{"compound": "amorphous In-Ga-Zn oxide (In:Ga:Zn = 1:1:4)", "system": "Zn atom (bonded to 4 O; 3.13 Å from the defect) at an O vacancy holding one H (charge -1; as H on metal; the missing O was bonded to 1 Ga and 2 Zn; nearest metals Ga at 1.6 Å, Zn at 1.7 Å, Zn at 2.3 Å, Zn at 3.1 Å and Zn at 3.2 Å)", "method": "DFT (r2SCAN)", "remark": "not checked against measurements; a learned potential made the glass; metals trap two of the electrons, and in HSE06 such forms are almost never as stable as charge +1; without the cell's charged background, about 0.2 eV higher per unit of positive charge; with the core hole its sign may differ", "initial-state contribution to the Zn 1s binding energy shift from the average over Zn atoms in the defect-free film [eV]": 0.20, "initial-state Zn 1s core-level binding energy shift relative to the same atom in the defect-free structure [eV]": 0.01}
{"compound": "amorphous multicomponent oxide with In, Ga and Zn cations in a mole ratio of 1:3:6", "system": "Zn atom (neighbours O at 1.91, 1.96, 1.98 and 1.99 Å; nearest metal Zn at 2.71 Å; 2.54 Å from the defect) at interstitial H (charge +1; as a hydroxyl; nearest metals Zn at 2.5 Å, Zn at 2.5 Å, Zn at 2.6 Å, Ga at 3.1 Å and In at 3.6 Å)", "method": "DFT (r2SCAN)", "remark": "not checked against measurements; a learned potential made the glass; includes a lasting rearrangement of the glass; without the cell's charged background, about 0.2 eV higher per unit of positive charge; with the core hole its sign may differ", "initial-state contribution to the Zn 1s binding energy shift from the average over Zn atoms in the defect-free film [eV]": 0.56, "initial-state Zn 1s core-level binding energy shift relative to the same atom in the defect-free structure [eV]": 0.47}
{"compound": "amorphous Ga-Zn oxide (Ga:Zn = 1:5)", "system": "Zn atom (bonded to 4 O; 3.07 Å from the defect) at an O vacancy holding one H (charge -1; as H on metal; the missing O was bonded to 4 Zn; nearest metals Zn at 1.6 Å, Zn at 1.8 Å, Zn at 2.1 Å, Zn at 2.3 Å and Zn at 3.1 Å)", "method": "DFT (r2SCAN)", "remark": "not checked against measurements; a learned potential made the glass; it may ionize in a larger cell; metals trap two of the electrons, and in HSE06 such forms are almost never as stable as charge +1; without the cell's charged background, about 0.2 eV higher per unit of positive charge; with the core hole its sign may differ", "initial-state contribution to the Zn 1s binding energy shift from the average over Zn atoms in the defect-free film [eV]": 0.25, "initial-state Zn 1s core-level binding energy shift relative to the same atom in the defect-free structure [eV]": -0.03}
{"compound": "amorphous multicomponent oxide with In, Ga and Zn cations in a mole ratio of 2:1:3", "system": "Zn atom (with a share of the trapped electrons; neighbours O at 1.91, 2.01 and 2.07 Å; nearest metal In at 2.54 Å; 3.07 Å from the defect) at interstitial H (charge -1; as a hydroxyl; nearest metals Zn at 2.3 Å, Zn at 2.4 Å, Zn at 2.5 Å, Zn at 2.6 Å and In at 2.8 Å)", "method": "DFT (r2SCAN)", "remark": "not checked against measurements; a learned potential made the glass; metals trap two of the electrons, and in HSE06 such forms are almost never as stable as charge +1; includes a lasting rearrangement of the glass; without the cell's charged background, about 0.2 eV higher per unit of positive charge; with the core hole its sign may differ", "initial-state contribution to the Zn 1s binding energy shift from the average over Zn atoms in the defect-free film [eV]": 0.74, "initial-state Zn 1s core-level binding energy shift relative to the same atom in the defect-free structure [eV]": 0.57}
{"compound": "amorphous multicomponent oxide with In, Ga and Zn cations in a mole ratio of 2:1:2", "system": "Zn atom (bonded to 4 O; 3.85 Å from the defect) at an O vacancy with one H 3.5 Å away (charge -1; as H on metal; the missing O was bonded to 1 In, 1 Ga and 1 Zn; the metals nearest to the vacant site are Zn at 1.7 Å, In at 1.9 Å, In at 2.4 Å, Zn at 3.3 Å and In at 3.4 Å)", "method": "DFT (r2SCAN)", "remark": "not checked against measurements; a learned potential made the glass; it may ionize in a larger cell; metals trap two of the electrons, and in HSE06 such forms are almost never as stable as charge +1; without the cell's charged background, about 0.2 eV higher per unit of positive charge; with the core hole its sign may differ", "initial-state contribution to the Zn 1s binding energy shift from the average over Zn atoms in the defect-free film [eV]": 0.09, "initial-state Zn 1s core-level binding energy shift relative to the same atom in the defect-free structure [eV]": -0.12}
{"compound": "amorphous gallium zinc oxide with an atomic Ga:Zn ratio of 1:1", "system": "Zn atom (bonded to 4 O; 2.92 Å from the defect) at an O vacancy holding two H (charge +2; as one H on metal and a hydroxyl; the missing O was bonded to 1 Ga and 2 Zn; nearest metals Ga at 1.7 Å, Zn at 2.1 Å, Zn at 2.1 Å, Zn at 2.9 Å and Zn at 3.8 Å)", "method": "DFT (r2SCAN)", "remark": "not checked against measurements; a learned potential made the glass; without the cell's charged background, about 0.2 eV higher per unit of positive charge; with the core hole its sign may differ", "initial-state contribution to the Zn 1s binding energy shift from the average over Zn atoms in the defect-free film [eV]": 0.24, "initial-state Zn 1s core-level binding energy shift relative to the same atom in the defect-free structure [eV]": 0.14}
{"compound": "amorphous indium zinc oxide with an atomic In:Zn ratio of 2:1", "system": "Zn atom (bonded to 4 O; 2.25 Å from the defect) at an O vacancy (charge +2; the missing O was bonded to 2 In and 2 Zn; nearest metals Zn at 2.0 Å, In at 2.2 Å, Zn at 2.3 Å, In at 2.4 Å and In at 3.6 Å)", "method": "DFT (r2SCAN)", "remark": "not checked against measurements; a learned potential made the glass; includes a lasting rearrangement of the glass; without the cell's charged background, about 0.2 eV higher per unit of positive charge; with the core hole its sign may differ", "initial-state contribution to the Zn 1s binding energy shift from the average over Zn atoms in the defect-free film [eV]": 0.25, "initial-state Zn 1s core-level binding energy shift relative to the same atom in the defect-free structure [eV]": 0.23}
{"compound": "amorphous InGaZnO4", "system": "Zn atom (bonded to 4 O; 3.95 Å from the defect) at an O vacancy holding one H (charge -1; as H on metal; the missing O was bonded to 2 Ga and 1 Zn; nearest metals Ga at 1.4 Å, Zn at 1.9 Å, Ga at 2.3 Å, Ga at 3.0 Å and Zn at 3.4 Å)", "method": "DFT (r2SCAN)", "remark": "not checked against measurements; a learned potential made the glass; it may ionize in a larger cell; metals trap two of the electrons, and in HSE06 such forms are almost never as stable as charge +1; without the cell's charged background, about 0.2 eV higher per unit of positive charge; with the core hole its sign may differ", "initial-state contribution to the Zn 1s binding energy shift from the average over Zn atoms in the defect-free film [eV]": -0.13, "initial-state Zn 1s core-level binding energy shift relative to the same atom in the defect-free structure [eV]": -0.25}
{"compound": "amorphous gallium zinc oxide with an atomic Ga:Zn ratio of 5:1", "system": "Zn atom (bonded to 5 O; 3.65 Å from the defect) at interstitial H (charge +1; as a hydroxyl; nearest metals Ga at 2.4 Å, Ga at 2.5 Å, Ga at 2.9 Å, Ga at 3.0 Å and Ga at 3.0 Å)", "method": "DFT (r2SCAN)", "remark": "not checked against measurements; a learned potential made the glass; without the cell's charged background, about 0.2 eV higher per unit of positive charge; with the core hole its sign may differ", "initial-state contribution to the Zn 1s binding energy shift from the average over Zn atoms in the defect-free film [eV]": -0.10, "initial-state Zn 1s core-level binding energy shift relative to the same atom in the defect-free structure [eV]": 0.16}
{"compound": "amorphous multicomponent oxide with In, Ga and Zn cations in a mole ratio of 4:1:1", "system": "Zn atom (bonded to 4 O; 3.39 Å from the defect) at an O vacancy (charge +2; the missing O was bonded to 3 In; nearest metals In at 2.3 Å, In at 2.5 Å, In at 2.8 Å, In at 3.0 Å and In at 3.1 Å)", "method": "DFT (r2SCAN)", "remark": "not checked against measurements; a learned potential made the glass; without the cell's charged background, about 0.2 eV higher per unit of positive charge; with the core hole its sign may differ", "initial-state contribution to the Zn 1s binding energy shift from the average over Zn atoms in the defect-free film [eV]": 0.13, "initial-state Zn 1s core-level binding energy shift relative to the same atom in the defect-free structure [eV]": -0.15}
{"compound": "amorphous gallium zinc oxide with an atomic Ga:Zn ratio of 1:2", "system": "Zn atom (bonded to 4 O; 3.55 Å from the defect) at an O vacancy holding two H (charge +2; as one H on metal and a hydroxyl; the missing O was bonded to 1 Ga and 3 Zn; nearest metals Zn at 1.7 Å, Zn at 2.0 Å, Zn at 2.9 Å, Ga at 3.0 Å and Zn at 3.1 Å)", "method": "DFT (r2SCAN)", "remark": "not checked against measurements; a learned potential made the glass; includes a lasting rearrangement of the glass; without the cell's charged background, about 0.2 eV higher per unit of positive charge; with the core hole its sign may differ", "initial-state contribution to the Zn 1s binding energy shift from the average over Zn atoms in the defect-free film [eV]": 0.17, "initial-state Zn 1s core-level binding energy shift relative to the same atom in the defect-free structure [eV]": 0.15}
{"compound": "amorphous In-Ga-Zn oxide (In:Ga:Zn = 1:1:2)", "system": "Zn atom (bonded to 4 O; 2.35 Å from the defect) at an O vacancy with one H 3.1 Å away (charge -1; as H on metal; the missing O was bonded to 1 In, 1 Ga and 2 Zn; the metals nearest to the vacant site are In at 1.7 Å, In at 2.1 Å, Zn at 2.2 Å, Ga at 2.7 Å and Zn at 3.2 Å)", "method": "DFT (r2SCAN)", "remark": "not checked against measurements; a learned potential made the glass; metals trap two of the electrons, and in HSE06 such forms are almost never as stable as charge +1; includes a lasting rearrangement of the glass; without the cell's charged background, about 0.2 eV higher per unit of positive charge; with the core hole its sign may differ", "initial-state contribution to the Zn 1s binding energy shift from the average over Zn atoms in the defect-free film [eV]": 0.09, "initial-state Zn 1s core-level binding energy shift relative to the same atom in the defect-free structure [eV]": 0.29}
{"compound": "amorphous indium zinc oxide with an atomic In:Zn ratio of 1:5", "system": "Zn atom (bonded to 4 O; 3.72 Å from the defect) at an O vacancy (charge 0; the missing O was bonded to 1 In and 3 Zn; nearest metals Zn at 1.3 Å, Zn at 1.5 Å, Zn at 2.1 Å, In at 2.6 Å and In at 3.4 Å)", "method": "DFT (r2SCAN)", "remark": "not checked against measurements; a learned potential made the glass; includes a lasting rearrangement of the glass; with the core hole its sign may differ", "initial-state contribution to the Zn 1s binding energy shift from the average over Zn atoms in the defect-free film [eV]": 0.28, "initial-state Zn 1s core-level binding energy shift relative to the same atom in the defect-free structure [eV]": 0.14}
{"compound": "amorphous indium zinc oxide with an atomic In:Zn ratio of 1:2", "system": "Zn atom (bonded to 4 O; 2.41 Å from the defect) at interstitial H (charge +1; as a hydroxyl; nearest metals Zn at 2.3 Å, Zn at 2.4 Å, In at 2.5 Å, Zn at 2.5 Å and Zn at 2.6 Å)", "method": "DFT (r2SCAN)", "remark": "not checked against measurements; a learned potential made the glass; without the cell's charged background, about 0.2 eV higher per unit of positive charge; with the core hole its sign may differ", "initial-state contribution to the Zn 1s binding energy shift from the average over Zn atoms in the defect-free film [eV]": -0.19, "initial-state Zn 1s core-level binding energy shift relative to the same atom in the defect-free structure [eV]": 0.14}
{"compound": "amorphous gallium zinc oxide with an atomic Ga:Zn ratio of 2:1", "system": "Zn atom (bonded to 4 O; 3.41 Å from the defect) at an O vacancy (charge +2; the missing O was bonded to 2 Ga and 1 Zn; nearest metals Zn at 2.2 Å, Ga at 2.9 Å, Ga at 3.4 Å, Ga at 3.4 Å and Zn at 3.4 Å)", "method": "DFT (r2SCAN)", "remark": "not checked against measurements; a learned potential made the glass; includes a lasting rearrangement of the glass; without the cell's charged background, about 0.2 eV higher per unit of positive charge; with the core hole its sign may differ", "initial-state contribution to the Zn 1s binding energy shift from the average over Zn atoms in the defect-free film [eV]": -0.57, "initial-state Zn 1s core-level binding energy shift relative to the same atom in the defect-free structure [eV]": 0.02}
{"compound": "amorphous multicomponent oxide with In, Ga and Zn cations in a mole ratio of 1:4:1", "system": "Zn atom (bonded to 3 O; to 4 O without the defect; 3.62 Å from the defect) at interstitial H (charge -1; as H on metal; nearest metals Zn at 1.8 Å, In at 1.9 Å, Ga at 2.9 Å, Zn at 2.9 Å and In at 3.1 Å)", "method": "DFT (r2SCAN)", "remark": "not checked against measurements; a learned potential made the glass; usually not the lowest form at this charge; without the cell's charged background, about 0.2 eV higher per unit of positive charge; with the core hole its sign may differ", "initial-state contribution to the Zn 1s binding energy shift from the average over Zn atoms in the defect-free film [eV]": 0.37, "initial-state Zn 1s core-level binding energy shift relative to the same atom in the defect-free structure [eV]": -0.12}
{"compound": "amorphous multicomponent oxide with In, Ga and Zn cations in a mole ratio of 3:1:2", "system": "Zn atom (bonded to 4 O; 2.75 Å from the defect) at interstitial H (charge -1; as a hydroxyl; nearest metals Ga at 2.6 Å, In at 2.7 Å, In at 2.7 Å, Zn at 2.8 Å and Zn at 2.8 Å)", "method": "DFT (r2SCAN)", "remark": "not checked against measurements; a learned potential made the glass; metals trap two of the electrons, and in HSE06 such forms are almost never as stable as charge +1; includes a lasting rearrangement of the glass; without the cell's charged background, about 0.2 eV higher per unit of positive charge; with the core hole its sign may differ", "initial-state contribution to the Zn 1s binding energy shift from the average over Zn atoms in the defect-free film [eV]": 0.24, "initial-state Zn 1s core-level binding energy shift relative to the same atom in the defect-free structure [eV]": 0.22}
{"compound": "amorphous In-Zn oxide (In:Zn = 1:1)", "system": "Zn atom (bonded to 5 O; 3.95 Å from the defect) at interstitial H (charge -1; as a hydroxyl; nearest metals Zn at 2.5 Å, Zn at 2.7 Å, In at 2.8 Å, In at 2.8 Å and In at 3.0 Å)", "method": "DFT (r2SCAN)", "remark": "not checked against measurements; a learned potential made the glass; it may ionize in a larger cell; metals trap two of the electrons, and in HSE06 such forms are almost never as stable as charge +1; without the cell's charged background, about 0.2 eV higher per unit of positive charge; with the core hole its sign may differ", "initial-state contribution to the Zn 1s binding energy shift from the average over Zn atoms in the defect-free film [eV]": -0.03, "initial-state Zn 1s core-level binding energy shift relative to the same atom in the defect-free structure [eV]": 0.12}
{"compound": "amorphous multicomponent oxide with In, Ga and Zn cations in a mole ratio of 1:2:1", "system": "Zn atom (bonded to 3 O; to 4 O without the defect; 2.33 Å from the defect) at an O vacancy holding one H (charge +1; as H on metal; the missing O was bonded to 1 In, 1 Ga and 1 Zn; nearest metals Ga at 1.8 Å, Zn at 2.3 Å, In at 2.6 Å, Ga at 3.2 Å and Zn at 3.3 Å)", "method": "DFT (r2SCAN)", "remark": "not checked against measurements; a learned potential made the glass; without the cell's charged background, about 0.2 eV higher per unit of positive charge; with the core hole its sign may differ", "initial-state contribution to the Zn 1s binding energy shift from the average over Zn atoms in the defect-free film [eV]": 0.99, "initial-state Zn 1s core-level binding energy shift relative to the same atom in the defect-free structure [eV]": 0.93}
{"compound": "amorphous In-Ga-Zn oxide (In:Ga:Zn = 10:1:1)", "system": "Zn atom (bonded to 5 O; to 4 O without the defect; 3.73 Å from the defect) at an O vacancy (charge +2; the missing O was bonded to 4 In; nearest metals In at 2.0 Å, In at 2.2 Å, In at 2.3 Å, In at 2.3 Å and Ga at 3.4 Å)", "method": "DFT (r2SCAN)", "remark": "not checked against measurements; a learned potential made the glass; without the cell's charged background, about 0.2 eV higher per unit of positive charge; with the core hole its sign may differ", "initial-state contribution to the Zn 1s binding energy shift from the average over Zn atoms in the defect-free film [eV]": -0.14, "initial-state Zn 1s core-level binding energy shift relative to the same atom in the defect-free structure [eV]": -0.04}
{"compound": "amorphous multicomponent oxide with In, Ga and Zn cations in a mole ratio of 5:1:6", "system": "Zn atom (bonded to 3 O; to 4 O without the defect; 2.69 Å from the defect) at an O vacancy (charge 0; the missing O was bonded to 2 In and 2 Zn; nearest metals In at 1.7 Å, Zn at 1.7 Å, In at 2.4 Å, Zn at 2.7 Å and Zn at 3.1 Å)", "method": "DFT (r2SCAN)", "remark": "not checked against measurements; a learned potential made the glass; with the core hole its sign may differ", "initial-state contribution to the Zn 1s binding energy shift from the average over Zn atoms in the defect-free film [eV]": 0.57, "initial-state Zn 1s core-level binding energy shift relative to the same atom in the defect-free structure [eV]": 0.55}
{"compound": "amorphous indium zinc oxide with an atomic In:Zn ratio of 1:3", "system": "Zn atom (bonded to 4 O and 1 H; to 4 O without the defect; 1.81 Å from the defect) at an O vacancy holding two H (charge 0; as two H on metals; the missing O was bonded to 1 In and 3 Zn; nearest metals In at 2.0 Å, Zn at 2.1 Å, Zn at 2.1 Å, Zn at 2.3 Å and In at 3.3 Å)", "method": "DFT (r2SCAN)", "remark": "not checked against measurements; a learned potential made the glass; with the core hole its sign may differ", "initial-state contribution to the Zn 1s binding energy shift from the average over Zn atoms in the defect-free film [eV]": 0.37, "initial-state Zn 1s core-level binding energy shift relative to the same atom in the defect-free structure [eV]": -0.37}
{"compound": "amorphous multicomponent oxide with In, Ga and Zn cations in a mole ratio of 5:1:3", "system": "Zn atom (bonded to 5 O; 3.66 Å from the defect) at an O vacancy holding one H (charge +1; as H on metal; the missing O was bonded to 1 In, 1 Ga and 1 Zn; nearest metals Ga at 1.7 Å, Zn at 1.8 Å, In at 2.3 Å, Zn at 3.4 Å and In at 3.5 Å)", "method": "DFT (r2SCAN)", "remark": "not checked against measurements; a learned potential made the glass; without the cell's charged background, about 0.2 eV higher per unit of positive charge; with the core hole its sign may differ", "initial-state contribution to the Zn 1s binding energy shift from the average over Zn atoms in the defect-free film [eV]": -0.14, "initial-state Zn 1s core-level binding energy shift relative to the same atom in the defect-free structure [eV]": 0.07}
{"compound": "amorphous In-Ga-Zn oxide (In:Ga:Zn = 3:2:1)", "system": "Zn atom (bonded to 4 O; to 5 O without the defect; 2.50 Å from the defect) at an O vacancy with one H 2.3 Å away (charge -1; as H on metal; the missing O was bonded to 2 In and 2 Ga; the metals nearest to the vacant site are In at 1.8 Å, Ga at 2.2 Å, In at 2.4 Å, Ga at 2.4 Å and In at 2.8 Å)", "method": "DFT (r2SCAN)", "remark": "not checked against measurements; a learned potential made the glass; metals trap two of the electrons, and in HSE06 such forms are almost never as stable as charge +1; without the cell's charged background, about 0.2 eV higher per unit of positive charge; with the core hole its sign may differ", "initial-state contribution to the Zn 1s binding energy shift from the average over Zn atoms in the defect-free film [eV]": 0.50, "initial-state Zn 1s core-level binding energy shift relative to the same atom in the defect-free structure [eV]": 0.45}
{"compound": "amorphous indium zinc oxide with an atomic In:Zn ratio of 5:1", "system": "Zn atom (bonded to 5 O; 2.87 Å from the defect) at an O vacancy with one H 3.7 Å away (charge -1; as H on metal; the missing O was bonded to 3 In; the metals nearest to the vacant site are In at 1.9 Å, In at 2.0 Å, In at 2.4 Å, In at 2.7 Å and Zn at 4.0 Å)", "method": "DFT (r2SCAN)", "remark": "not checked against measurements; a learned potential made the glass; the structure isn't a minimum in HSE06; it may ionize in a larger cell; metals trap two of the electrons, and in HSE06 such forms are almost never as stable as charge +1; without the cell's charged background, about 0.2 eV higher per unit of positive charge; with the core hole its sign may differ", "initial-state contribution to the Zn 1s binding energy shift from the average over Zn atoms in the defect-free film [eV]": -0.07, "initial-state Zn 1s core-level binding energy shift relative to the same atom in the defect-free structure [eV]": 0.04}